Within r2SCAN meta-GGA, an In dangling bond with two P and one O back bonds near the interface between Al₂O₃ and In-terminated InP(001) (0.5 Å into the InP from interface 1, the upper cation-terminated (001) face of InP against Al2O3, total charge 0, reaction: In• + H2O → In-OH + H) (remark: one path at one site in one model; the released atom ends up bonded, not free; the reactants have a lower arrangement; the products have a lower arrangement; only H's modes are counted; not checked against measurements) is found to have a zero-point correction to the forward barrier (with hydrogen) of -0.188 eV, a zero-point correction to the forward barrier (with deuterium) of -0.133 eV, a zero-point correction to the reverse barrier (with hydrogen) of -0.088 eV, a zero-point correction to the reverse barrier (with deuterium) of -0.062 eV, a zero-point correction to the reaction energy (with hydrogen) of -0.100 eV and a zero-point correction to the reaction energy (with deuterium) of -0.071 eV.

An In atom (bonded to 5 O; to 6 O without the defect; 2.15 Å from the defect) at an O vacancy (charge +2; the missing O was bonded to 1 In, 2 Ga and 1 Zn; nearest metals In at 2.1 Å, Zn at 2.3 Å, Ga at 2.4 Å, Ga at 2.4 Å and In at 2.8 Å) in amorphous oxide with a metal composition of In:Ga:Zn = 1:3:2 was studied in HSE06 on r2SCAN geometries (remark: such values missed their lab check, which had only other elements; a learned potential made the glass), where its quadrupole coupling C_Q of ¹¹⁵In equals 245 MHz.

Within optB88-vdW//rev-vdW-DF2, the dissociation of adsorbed CH₃CH₂OH to adsorbed CH₂CH₂OH and H on Mo(110) with 2.3 preadsorbed acetylacetonate ligands per nm² (1.75 nm² cell, acac: acetylacetonate) (remark: the same calculation in rev-vdW-DF2 missed its lab check on clean surfaces' barriers; the layer has a lower arrangement that the search missed; the clean surface's cell may differ in width) is found to have an energy of the transition state less that on the clean surface, both relative to the gas of 0.18 eV.

A Ga atom (bonded to 4 O; 3.10 Å from the defect) at interstitial H (charge +1; as a hydroxyl; nearest metals Ga at 2.3 Å, In at 2.6 Å, In at 2.8 Å, Ga at 3.1 Å and In at 3.2 Å) in amorphous oxide with a metal composition of In:Ga:Zn = 2:1:1 was studied in HSE06 on r2SCAN geometries (remark: such values missed their lab check; a learned potential made the glass; includes a lasting rearrangement of the glass), where its quadrupole coupling C_Q of ⁷¹Ga equals -10.2 MHz.

O_{S}-F_{S} in 2H-MoS₂ (2H polytype, at the measured lattice, charge -1, atom: O with 3 Mo at 1.99 to 2.06 Å and 1 F at 2.55 Å, part of the defect) was studied in r2SCAN ΔSCF (remark: such values missed their lab check), where its core-level O 1s binding-energy shift (relative to O on S's site at charge 0) equals -0.28 eV, its initial-state part of the O 1s shift (relative to O on S's site at charge 0) equals -0.38 eV and its final-state (screening) part of the O 1s shift (relative to O on S's site at charge 0) equals 0.10 eV.

Within RPBE//r2SCAN+rVV10, the ligand transfer F* + B(NMe2)3 → NMe2* + BF(NMe2)2, which hands NMe2 to a top La atom (originally bonded to 9 F) on LaF₃(0001) slab (periodic surface cell, 1.33 nm² in area) (remark: r2SCAN+rVV10 missed its lab check on barriers; a higher saddle may lie on the way; a lower path may exist; other bonds change too) is found to have an activation barrier (from the adsorbed state) of 2.05 eV, a transition-state energy (relative to the separated reactants) of 2.67 eV, a reverse barrier (from the adsorbed products) of 0.27 eV and an overall barrier (largest rise from any state to a later one, desorption included) of 2.67 eV.

Within r2SCAN+rVV10//rev-vdW-DF2, the dissociation of adsorbed CoCl₂ into adsorbed CoCl and Cl on Co/Si-terminated CoSi(100) at a preadsorbed Si coverage of 13.7 nm⁻² (slab area 1.17 × 10⁻¹⁴ cm² per cell) (remark: the same calculation in rev-vdW-DF2 missed its lab check on clean surfaces' barriers; it may split as it lands; the saddle has no imaginary mode on a rigid slab; the slab's lower magnetic state isn't used) is found to have an activation barrier from the adsorbed reactant of 0.20 eV.

An O atom (bonded to 3 In and 1 Zn; to 4 In without the defect; 3.13 Å from the defect) at an O vacancy holding two H (charge 0; as two H on metals; the missing O was bonded to 3 In; nearest metals In at 1.8 Å, In at 2.2 Å, In at 2.3 Å, In at 3.1 Å and In at 3.3 Å) in indium zinc oxide (amorphous, 5 In per 1 Zn) was studied in r2SCAN meta-GGA (remark: such values missed their lab check; a learned potential made the glass; includes a lasting rearrangement of the glass), where its quadrupole coupling C_Q of ¹⁷O equals 1.72 MHz and its field-gradient asymmetry η equals 0.52.

Within G0W0@ωB97X-D3(BJ)//ωB97X-D3(BJ), gaseous PdCl2(tmeda) (name: dichloro(tetramethylethylenediamine)palladium) (remark: not checked against measurements) is found to have a binding energy of occupied level 25 (counted from the highest, with levels of like energy grouped) of 25.3 eV, a binding energy of occupied level 26 (counted from the highest, with levels of like energy grouped) of 29.6 eV and a binding energy of occupied level 27 (counted from the highest, with levels of like energy grouped) of 30.2 eV.

NH₂NH adsorbed on a (211) iridium surface already carrying 1.6 ethylcyclopentadienyl ligands per square nanometer (slab area 1.82 × 10⁻¹⁴ cm² per cell) was studied in r2SCAN+rVV10//rev-vdW-DF2 (remark: the same calculation in rev-vdW-DF2 missed its lab check on clean surfaces), where its formation energy (against NH3(g) and H2(g)) equals 0.28 eV.

Li on Al's site next to Y on Al's site in wurtzite AlN [P63mc] (charge -1, spin 1/2, about Cs symmetry) was studied in HSE06 hybrid DFT, where its net spin on all the Al atoms equals 0.01 electrons, its net spin on all the Li atoms equals 0.01 electrons, its net spin on all the N atoms equals 0.96 electrons and its net spin on all the Y atoms equals 0.02 electrons.

Oᵢ-Si_{Hf} in HfO₂ [Pca2₁, orthorhombic] (charge -1, spin 1/2, about C1 symmetry, nucleus: Hf with 8 O at 2.12 to 2.44 Å, 2.26 Å from the atom with the most spin) was studied in DD-PBE0 on HSE06 geometries (remark: this charge is never the stable one; the electron may be partly the host's own; the isotropic part lacks core polarization), where its isotropic ¹⁷⁷Hf hyperfine coupling a equals -17.0 MHz and its axial ¹⁷⁷Hf hyperfine coupling b (A∥ = a + 2b) equals -0.88 MHz.

Within GGA-PBEsol, the band of the antisymmetric deformation of CH3 bonded to O (6 modes per cell) at the reacting site before the step O-Hf(OMe)3* + H2S → O-Hf(OMe)2(SH)* + MeOH (earlier: Hf(OMe)4 monomer binds at O-H and loses OMe as MeOH) on alpha-cristobalite SiO₂ (101) surface carrying 4.9 × 10¹⁴ single silanols/cm² (computational cell 1.6 nm² in area) (remark: not checked against measurements; rough, from few k-points) is found to have an infrared intensity (per cell, summed over both in-plane directions) of 20 km/mol.

P_{Se}-N_{Se} in 2H-WSe₂ (2H polytype, at the measured lattice, charge 0, C1 symmetry, atom: the defect's N, with 3 W as neighbours) was studied in r2SCAN meta-GGA, where its on-site force constant (stiffest axis, with all other atoms held) equals 18.5 eV/Å², its on-site force constant (middle axis, with all other atoms held) equals 17.4 eV/Å² and its on-site force constant (softest axis, with all other atoms held) equals 16.0 eV/Å².

Within ωB97M-V with measured sublimation enthalpies, the reaction Ni(Me-amd)2(g) → Ni(s) + 2 C2H4(g) + 4 HCN(g) + 3 H2(g) (Me-amd: N,N'-dimethylacetamidinate) (remark: this method missed its lab check) is found to have a reaction enthalpy at 298 K of 5.30 eV.

the cyclo[CH(CH₃)CH₂CH₂CH₂CH₂]* → cyclo[C(CH₃)CH₂CH₂CH₂CH₂]* + H* step on ZrSi₂(021) (Si termination, axes c < a < b) was studied in optB88-vdW//rev-vdW-DF2 (remark: the same calculation in rev-vdW-DF2 missed its lab check), where its activation barrier from the adsorbed reactant equals 1.16 eV and its energy of the transition state relative to the gas-phase reactant equals 0.55 eV.

The band of the bend of NH bonded to two Si (the lower in wavenumber of 2 such; one mode per cell) at the reacting site before the step N-H* + Ru(EtCp)(dmpd) → N-Ru(EtCp)* + Hdmpd (dmpd = 2,4-dimethylpentadienyl) on β-Si₃N₄(0001) with NH₂ and NH coverages of 6.0 and 6.0 nm⁻² (computational cell 1.5 nm² in area) was studied in r2SCAN+rVV10 (remark: not checked against measurements; less sure, as it couples to atoms that were held), where its infrared intensity (per cell, field normal to the surface) equals 0.1 km/mol.

Within r2SCAN on r2SCAN+rVV10 geometries, an O atom (in ClMoO2; bonded to Mo) of reacted MoO2Cl2 (split into ClMoO2 (on O and Y) and Cl (on Y)) on (111) facet of Y₂O₃ in the bixbyite structure, hydroxylated to 3.1 bridging OH per nm² (areal coverage of 0.52 per square nanometer) (remark: other products may be lower) is found to have a Bader charge of O (ground state) of -0.81 e, a Bader charge of O (with the core hole, counting its charge) of -0.54 e and an adsorbate's gain of Bader electrons with the core hole (which overstates the charge transfer) of 0.44.

The (1 0 0) facet of Ge [Fd3̄m, cubic] (slab t = 19.9 Å, layer spacing at cut d = 1.42 Å, reconstructed cell a = 8.03 Å, b = 8.03 Å, Ge site 1.61 Å below top atom) was studied in r2SCAN meta-GGA, where its Bader charge equals -0.06 e and its shortest Ge-Ge distance equals 2.446 Å.

Within HSE06 hybrid DFT, the point defect Co_{B} in zinc-blende BN (charge 0, spin 1, about Cs symmetry, nucleus: B with 4 N at 1.53 to 1.58 Å, 2.6 Å from the atom with the most spin, mean of 2 alike) (remark: in a test radical the isotropic part was over 25% off the all-electron value) is found to have a principal ¹¹B hyperfine value (smallest in size) of 0.08 MHz, a principal ¹¹B hyperfine value (middle in size) of 0.53 MHz, a principal ¹¹B hyperfine value (largest in size) of 4.22 MHz and a core-polarization part of the isotropic ¹¹B hyperfine coupling of 0.02 MHz.

Carbon hopping between interstitial positions in Co [P6₃/mmc, hexagonal] (ferromagnetic, highest transition state on the 3D diffusion path, C with 4 Co neighbors) was studied in RPBE, where its Bader charge of C equals -0.74 e, its Bader volume of C equals 7.8 Å³, its magnetic moment of C equals 0.10 μB and its change in total magnetic moment from the perfect crystal equals -2.9 μB.

Within LAK on r2SCAN geometries, Cl-substituted α-Ga₂O₃ (R-3c) ([Cl] = 2.6×10²¹ cm⁻³, 4.17% of O sites) (periodically doped with neutral impurities, r2SCAN cell parameters from before doping, excluding SOC) (remark: not checked against measurements) is found to have a shift of the valence band edge on doping (aligned at the host's cores) of -0.036 eV, a spectral weight kept by the valence band edge of 93 %, a share of the valence band edge on Cl of 2.7 %, a shift of the conduction band edge on doping (aligned at the host's cores) of 0.033 eV, a spectral weight kept by the conduction band edge of 97 % and a share of the conduction band edge on Cl of 1.7 %.

Within optB86b-vdW on r2SCAN geometries, Ga on Au's site in AuAl2 [Fm-3m] (rich limits set by the pure elements or spontaneous vacancies, ignoring other compounds) (remark: not checked against measurements) is found to have a solution energy (Au-rich, Ga from bulk Ga) of 1.41 eV and a solution energy (Al-rich, Ga from bulk Ga) of 0.09 eV.

The recoil ejection of F from the surface of clean MgO(100) after replacing O with 2 F at 5.7 nm⁻² (10.26 eV primary knock-on atom F in the topmost position, 3 F–Mg bonds to the slab, directed along the normal toward vacuum, 1.41 nm² cell, 0 K, one simulation) was studied in r2SCAN molecular dynamics (remark: the fragment may still share charge with the slab where its flight was stopped), where its force pulling the F back (at 42.89 fs) equals 1.47 eV/Å and its force pulling the F back (at 51.71 fs) equals 1.10 eV/Å.